Computed values

## tetragonal Ga4AlP4As (I-4m2), (100) face, 7.8 Å thick film
HSE12 results
remark: doubtful: it includes the strain energy of another functional's geometry
specific surface energy: 0.9 J m⁻²

## tetragonal MgYSn2 (I4/mmm)
hybrid DFT (HSE06) results
remark: doubtful: it includes the strain energy of another functional's geometry
E_form: -0.5 eV/atom